DFT results

Task: estimate the PBEsol result for a Re atom occupying a Pt lattice site in VPt<sub>3</sub> (Pm-3m, #221) (1/24 substitution).
Answer: substitution energy 0.35 eV

Task: estimate the MS1 result for BaMgZnGa<sub>2</sub> (I-4m2, #119).
Answer: E<sub>form</sub> -0.34 eV per atom

Task: estimate the r2SCAN result for the (1 0 0) surface of BaPt<sub>2</sub>Al<sub>2</sub> (I4/mmm, #139) (8.5 Å thick layer) (remark: doubtful).
Answer: density of states N(E) averaged over approximately E<sub>F</sub> ± 0.2 eV 0.459 states/eV per atom

Q: What does PBEsol give for a Se atom occupying a Ge lattice site in chalcopyrite CdGeP<sub>2</sub> (1/8 substitution)?
A: The calculated maximum bandgap in the neighbourhood of the Fermi energy is 0.518 eV and the calculated occupied-unoccupied gap is 0.518 eV.
In experiments on CdGeP2 (chalcopyrite, I-42d), the band gap is 1.72 eV (300 K, direct, undoped).

Task: estimate the r2SCAN result for the (010) surface of Ba2PtAuAl4 (Amm2) (6.4 Å film).
Answer: work function Φ 2.47 eV

Q: What does WC give for a neutral missing Ta atom (14-fold site) in Ta<sub>4</sub>Cr<sub>3</sub> (P6/mmm, #191) (28-atom simulation cell, Cr-rich chemical potentials) (remark: doubtful: it includes the strain energy of another functional's geometry)?
A: The ΔE<sub>f</sub> is 3.46 eV.

Q: What does SevenNet-l3i5 (machine-learned potential) give for Zr<sub>3</sub>PdNi<sub>3</sub>P<sub>4</sub> (Pm, #6)?
A: The E<sub>form</sub> is -1.03 eV per atom.

Task: estimate the r2SCAN result for the (0 1 0) surface of GaAl<sub>3</sub>P<sub>2</sub>Sb<sub>2</sub> (Cm, #8) (6.2 Å thick layer).
Answer: VBM depth below vacuum 5.46 eV

Q: What does PBEsol give for the (10-10) surface of GdPt<sub>2</sub>In (P6<sub>3</sub>/mmc, #194) (7.9 Å thick layer)?
A: The E<sub>surf</sub> is 1.67 J/m2.

Task: estimate the PBEsol result for a neutral missing Br atom in a sheet of CdMn<sub>2</sub>Br<sub>6</sub> (36-atom supercell).
Answer: separation of the outermost nuclei along the surface normal 3.192 Å, average outward relaxation of the first-neighbor shell around the defect 0.335 Å and largest displacement of a host atom 0.357 Å

Task: estimate the revTPSS result for Cu3NiTe2Se2 (Cmm2).
Answer: calculated electronic band gap 0.00 eV

Q: What does HSE06+D3 give for ZrSn<sub>2</sub>Se<sub>6</sub> (P-31m, #162)?
A: The calculated electronic band gap is 0.93 eV.

Task: estimate the r²SCAN+rVV10 result for the (1 1 0) surface of TaRu<sub>2</sub>In (P4/mmm, #123) (4.5 Å thick layer).
Answer: calculated electronic band gap 0.00 eV

Q: What does HSE06 give for the (0 0 1) surface of Co<sub>2</sub>PdNi<sub>6</sub> (C2/m, #12) (7.1 Å thick layer)?
A: The net magnetization is 1.09 μB/atom.

Q: What does HSE06 give for a neutral F self-interstitial in FrAgGeF<sub>6</sub> (P312, #149) (27-atom supercell, referenced to the pure elements) (remark: doubtful: it includes the strain energy of another functional's geometry)?
A: The ΔE<sub>f</sub> is -0.49 eV.

Task: estimate the OFR2 result for the (0 0 1) surface of ScAlGe (I4/mmm, #139) (13.7 Å thick layer).
Answer: calculated electronic band gap 0.00 eV

Task: estimate the r2SCAN result for the (11-20) surface of ilmenite NiTiO<sub>3</sub> (R-3, #148) (5.0 Å thick layer) (remark: not the ground state).
Answer: conduction band minimum below the vacuum level 4.99 eV

Task: estimate the PBEsol result for a neutral Pd-on-Ga antisite (4-fold site) in SrPdAuGa2 (Cmme) (30-atom cell, from the pure elements) (remark: doubtful).
Answer: ΔE<sub>f</sub> 0.22 eV

Task: estimate the PBEsol result for Hf substituting for Ti in Ti4Co7Ge6 (Im-3m) (1 in 8).
Answer: density of states N(E) averaged over approximately E<sub>F</sub> ± 0.4 eV 0.732 states/eV per atom

Q: What does PBEsol give for In<sub>3</sub>P<sub>2</sub>As (P6<sub>3</sub>mc, #186) (remark: doubtful: the gap is so narrow that the bands may be inverted)?
A: The electron band mass is 0.02 m_e.

Q: What does r2SCAN give for a Si atom occupying a Ge lattice site in IrGe<sub>2</sub> (Fm-3m, #225) (1/16 substitution)?
A: The density of states N(E) averaged over approximately E<sub>F</sub> ± 0.4 eV is 0.413 states/eV per atom.

Q: What does HSE06 give for InGa<sub>4</sub>P<sub>2</sub>N<sub>2</sub>Sb (Cm, #8)?
A: The calculated electronic band gap is 0.00 eV.

Q: What does HSE06 give for a neutral Cu interstitial in CrAs<sub>2</sub> (Pnn2, #34) (36-atom supercell)?
A: The calculated occupied-unoccupied gap is 0.000 eV.

Task: estimate the PBEsol result for a neutral Te self-interstitial in Sr<sub>4</sub>Te<sub>3</sub> (R-3m, #166) (28-atom simulation cell, Sr-rich chemical potentials) (remark: doubtful).
Answer: ΔE<sub>f</sub> -0.14 eV

Task: estimate the r2SCAN result for a thin (110)-oriented layer of MnCoPtGa (t ≈ 8 Å, outermost Co atoms replaced with Ir).
Answer: net magnetization 1.23 μB/atom

Task: estimate the r²SCAN+D3(BJ) result for a neutral H interstitial in Ga<sub>6</sub>NAs<sub>4</sub>Sb (Cm, #8) (36-atom supercell, referenced to the pure elements).
Answer: ΔE<sub>f</sub> -0.44 eV

Q: What does LDA give for the (0 0 1) surface of KICl<sub>2</sub> (C2/c, #15) (8.7 Å thick layer)?
A: The conduction band minimum below the vacuum level is 4.16 eV.

Q: What does HSE12 give for an As atom occupying a Sb lattice site in Zn<sub>3</sub>SbI<sub>3</sub> (Pm, #6) (1/4 substitution)?
A: The calculated maximum bandgap in the neighbourhood of the Fermi energy is 2.239 eV and the calculated occupied-unoccupied gap is 2.239 eV.

Task: estimate the PBEsol result for a (100) film of CuNb2O6 (about 11 Å thick (on the ordered crystal's own axes)) (remark: not the ground state).
Answer: lattice parameter a 5.143 Å, cell length b 6.426 Å, average nearest-neighbor distance ⟨d<sub>NN</sub>⟩ 1.856 Å and separation of the outermost nuclei along the surface normal 9.472 Å

Q: What does HSE12 give for the (1 0 0) surface of SrPSe<sub>3</sub> (P2<sub>1</sub>/c, #14) (11.5 Å thick layer) (remark: doubtful: it includes the strain energy of another functional's geometry)?
A: The E<sub>surf</sub> is 0.20 J/m2.

Task: estimate the WC result for the (1 1 0) surface of B2 FeSi (5.8 Å thick layer).
Answer: density of states N(E) averaged over approximately E<sub>F</sub> ± 0.2 eV 0.903 states/eV per atom

Q: What does BLYP give for C15 TaV2 (Fd-3m) (remark: doubtful: it includes the strain energy of another functional's geometry)?
A: The E<sub>form</sub> is -0.07 eV per atom.